Simulation summary

Calculations on LiNbO3-type ZnGeO3 [R3c] (carriers: electrons) with a model fitted to full electron-phonon transport (PBEsol, on bands fitted to HSE06's) yield a maximum n-type power factor (direction-averaged, from a model fitted to full matrix elements) of 4.2 μW/(cm K²).